Calculated properties

We ran r2SCAN ΔSCF on an O atom (bonded to 1 Si at 1.72 Å and 2 Al at 1.84 Å; bonded to the added Si; 3.9 Å into the amorphous Al2O3 from the electrode's outer plane) at Si on Al's site (2.9 Å into the amorphous Al2O3 from the electrode's outer plane) in a stack of sandwich of non-crystalline Al2O3 between TaN(001) slabs (oxygen content raised by 4.8 atoms per nm²) (remark: atoms' shifts narrowly missed their lab check; one small model of the interface; the stack has a lower, rebuilt form) and found that its O 1s binding energy shift with respect to the same atom without the defect is 0.91 eV.
We ran PBEsol ΔSCF on HSE06 geometries on an O atom (bonded to 1 H at 0.97 Å and 1 In at 2.09 Å with an angle of 106°; bonded to the added H; 2.6 Å into the amorphous InGa3Zn2O8 from the interface) at a Ga vacancy with added 3 H (charge 0; 2.5 Å into the amorphous InGa3Zn2O8 from the interface) in a stack of amorphous InGa3Zn2O8 with an amorphous HfO2 overlayer (remark: atoms' shifts narrowly missed their lab check; one small model of the interface) and found that its O 1s binding energy shift with respect to the same atom without the defect is 0.69 eV, its initial-state contribution to the O 1s core-level shift relative to the same atom without the defect is 0.15 eV and its screening part of the defect-induced O 1s core-level shift (same atom, with vs. without the defect) is 0.54 eV.
We ran HSE06 ΔSCF on r2SCAN+rVV10 geometries on an O atom (bonded to C, and to Hf of the surface) of intact adsorbed CO2 on clean (001)-oriented monoclinic HfO2 surface (coverage 0.95 × 10¹⁴ cm⁻²) (remark: not checked against measurements; the surface is metastable, as it has a lower form) and found that its chemical shift ΔEb of the oxygen 1s binding energy relative to oxygen bonded to carbon in CO2 vapour is -3.36 eV.
We ran r2SCAN ΔSCF on HSE06 geometries on an O atom (bonded to 1 H at 0.97 Å and 2 Al at 1.87 to 1.88 Å; bonded to the added H; 2.7 Å into the amorphous Al2O3 from the interface) at an O vacancy with added 2 H (charge +4; 1.6 Å into the amorphous Al2O3 from the interface) in a stack of amorphous Al2O3 on amorphous InGaZn4O7 (remark: atoms' shifts narrowly missed their lab check; one small model of the interface; includes a wider rearrangement of the stack; atoms move off their sites; the passivant doesn't stay bonded at the defect) and found that its ΔEB(O 1s) referenced to the average line position inside the a-Al2O3 layer without the defect is 2.47 eV.
We ran r2SCAN ΔSCF on the Au(Ti) defect in tetragonal SrTiO3 (#140) (charge -3, atom: O with 1 Ti at 1.86 Å, 1 Au at 1.98 Å and 2 Sr at 2.36 to 2.45 Å, 2.0 Å from the defect) (remark: such values missed their lab check) and found that its O 1s core-level shift relative to the same site in the perfect crystal is 0.10 eV, its O 1s core-level binding energy shift relative to the average over O sites in the perfect crystal is 0.10 eV, its initial-state O 1s binding-energy shift with respect to the corresponding site in the pristine crystal is 0.06 eV and its final-state term of the O 1s CLS (referenced to the equivalent site in the defect-free bulk) is 0.04 eV.
We ran PBEsol ΔSCF on r2SCAN+rVV10 geometries on a surface O atom (bonded to 2 H and La; donating 2 H bonds to O; 0.5 Å above the adsorbate-free surface's top heavy atom) beside reacted acetylacetone (enol) (split into C5H7O2 (on La) and H (on O)) on hexagonal La2O3(0001) hydroxylated to 10.0 OH groups/nm² (coverage 0.83 × 10¹⁴ cm⁻²) (remark: its lab check passed, but had no case like this; one of several forms of this termination; the surface is metastable, as it has a lower form; the substrate's O line converged slowly; other products may be lower; a little less sure, as it converged slowly) and found that its oxygen 1s core-electron binding energy shift (ΔCEBE) from the same level in the substrate is 3.92 eV.
We ran HSE06 ΔSCF on an O atom (bonded to 1 Si at 1.65 Å, 1 Hf at 2.12 Å and 1 Zr at 2.43 Å; 4.7 Å from the defect's centre; 0.8 Å into the amorphous SiO2 from the SiO2/Hf0.5Zr0.5O2 interface nearest the channel's lower face) at interstitial H (charge +1; 1.2 Å into the amorphous SiO2 from the SiO2/Hf0.5Zr0.5O2 interface nearest the channel's lower face) in a stack of (001) silicon with Hf0.5Zr0.5O2 over an interlayer of SiO2 (remark: atoms' shifts narrowly missed their lab check; one small model of the interface) and found that its O 1s binding energy shift with respect to the same atom without the defect is 0.24 eV.
When an O atom (bonded to H and C, and to Ir of the surface) of intact adsorbed tBuOH on bare Ir(111) (coverage 0.98 per nm²) is calculated with RPBE ΔSCF on r2SCAN+rVV10 geometries (remark: not checked against measurements), the core-level O 1s binding-energy shift (relative to O bonded to H and C in gaseous tBuOH, after adding the adsorbate-free surface's work function) is -0.48 eV.
When an O atom (bonded to 2 Si at 1.63 to 1.64 Å with an angle of 149°; 2.0 Å from the defect's centre; at the Si/SiO2 interface at the channel's upper face) at a Si dangling bond (backed by two Si and one O) with added F (charge 0; 0.1 Å into the amorphous SiO2 from the Si/SiO2 interface at the channel's upper face) in a stack of HfO2 over a SiO2 interlayer on Si(001) (model 2) is calculated with r2SCAN ΔSCF on HSE06 geometries (remark: atoms' shifts narrowly missed their lab check; one small model of the interface), the EB(O 1s) − mean EB(O 1s, interior of defect-free a-SiO2 on the upper channel face) is -1.00 eV.
When an O atom (neighbours Ga at 1.87 Å (which has 5 O), Ga at 2.06 Å (5 O), In at 2.24 Å (5 O), In at 2.51 Å (6 O)) in In-Ga-O in the amorphous phase (In:Ga at. ratio 1:2) (no defects, quench #5) is calculated with r2SCAN ΔSCF (remark: not checked against measurements; a learned potential made the glass), the O 1s core-level shift (CLS) from the mean O binding energy in the pristine film is -0.24 eV.
We ran PBEsol ΔSCF on r2SCAN geometries on O on N's site next to Sc on Al's site in wurtzite AlN (P63mc) (charge +1, atom: O with 3 Al at 1.91 to 1.93 Å and 1 Sc at 2.10 Å, part of the defect) (remark: such values missed their lab check) and found that its ΔEB(O 1s) relative to O_N (q = +1) is -0.24 eV.
When an O atom (neighbours Zn at 1.92 Å (which has 4 O), Zn at 1.97 Å (4 O), Zn at 2.03 Å (3 O), Zn at 2.04 Å (4 O); 3.44 Å from the defect) at an O vacancy (charge 0; the missing O was bonded to 4 Zn; nearest metals Zn at 1.6 Å, Zn at 1.9 Å, Zn at 1.9 Å, Zn at 3.0 Å and In at 3.6 Å) in amorphous 1:1:4 indium-gallium-zinc oxide is calculated with LAK ΔSCF on r2SCAN geometries (remark: not checked against measurements; a learned potential made the glass), the O 1s core-level shift (CLS) from the mean O binding energy in the pristine film is 0.16 eV.
We ran LAK ΔSCF on r2SCAN geometries on an O atom (neighbours Ga at 1.87 Å (which has 4 O), Zn at 2.00 Å (4 O), Zn at 2.05 Å (4 O), Zn at 2.13 Å (4 O)) in Ga-Zn-O in the amorphous phase (Ga:Zn at. ratio 1:2) (no defects, quench #7) (remark: not checked against measurements; a learned potential made the glass) and found that its O 1s core-level shift (CLS) from the mean O binding energy in the pristine film is -0.13 eV.
We ran r2SCAN ΔSCF on r2SCAN+rVV10 geometries on an O atom (bonded to H and O, and to Co of the surface) of intact adsorbed H2O2 on Co(0001) (clean surface) (coverage 1.19 × 10¹⁴ cm⁻²) (remark: not checked against measurements; at best metastable, as a reacted form is lower) and found that its O 1s CLS (ref. O bonded to H and O in gaseous H2O2, work function of the adsorbate-free surface added) is -3.16 eV, its initial-state part of the O 1s shift (relative to O bonded to H and O in gaseous H2O2, after adding the adsorbate-free surface's work function) is 1.63 eV and its final-state (screening) part of the O 1s shift (relative to O bonded to H and O in gaseous H2O2, after adding the adsorbate-free surface's work function) is -4.79 eV.
We ran r2SCAN ΔSCF on r2SCAN+rVV10 geometries on an O atom (bonded to C, and to Al of the surface; one of 2 alike) of intact adsorbed CO2 on bare Al(111) (coverage 0.91 per nm²) (remark: not checked against measurements; at best metastable, as a reacted form is lower) and found that its O 1s BE shift (after adding the work function of the surface without adsorbates, reference: O attached to C in CO2 vapor) is -6.27 eV, its O 1s BE shift, initial-state part (adsorbate-free surface WF added, reference: O bonded to C in gas-phase CO2) is -1.63 eV and its electronic relaxation part of the work-function-corrected oxygen 1s XPS shift vs. O attached to C in CO2 vapour (Φ of the adsorbate-free surface added) is -4.64 eV.
When an O atom (bonded to 1 Zr at 1.90 Å and 1 Hf at 1.96 Å with an angle of 155°; 3.6 Å from the defect's centre; 1.3 Å into the amorphous Hf0.5Zr0.5O2 from the interface) at an O vacancy (charge 0; 2.7 Å into the amorphous Hf0.5Zr0.5O2 from the interface) in a stack of amorphous SiO2 with an amorphous Hf0.5Zr0.5O2 overlayer is calculated with HSE06 ΔSCF (remark: atoms' shifts narrowly missed their lab check; one small model of the interface), the ΔEB(O 1s) referenced to the average line position inside the a-Hf0.5Zr0.5O2 layer without the defect is -0.26 eV.